NaS2Sc (R-3m, No. 166), ε = +3% along [11-20], all other strain components zero by DD-r2SCANH -> theoretical minimum direct energy gap 3.902 eV
Co4Ge2Si2Zr3 (Immm, No. 71) by r2SCAN meta-GGA -> volume per atom 14.3 Å^3/atom
PtAuSb2 (P-3m1) by DFT-LDA (remark: without LO-TO splitting) -> highest phonon wavenumber at q = 0 (without LO–TO splitting) 172 cm^-1
ordered CdSnAs0.5Sb1.5 (C2, No. 5), ε_biax = -2.25% in the (100) plane by r2SCAN meta-GGA -> distance from arsenic to the furthest atom in its first coordination sphere 2.647 angstrom, out-of-plane strain ε_⊥ for the (100) orientation 2.656 %